alpha-Al2O3 (R-3c), interstitial Ru, charge -1, spin 1/2, about C1 symmetry by DD-PBE0 on HSE06 geometries (remark: this charge is never the stable one) → net spin magnetization summed over all Al sites 0.05 electrons, net spin magnetization summed over all O sites 0.22 electrons, net spin magnetization summed over all Ru sites 0.73 electrons
wurtzite AlN (P63mc), Li on Al's site next to a vacancy of N, charge 0, spin 1/2, about Cs symmetry by DFT-HSE06 → net spin magnetization summed over all Al sites 0.66 electrons, net spin magnetization summed over all Li sites 0.08 electrons, net spin magnetization summed over all N sites 0.26 electrons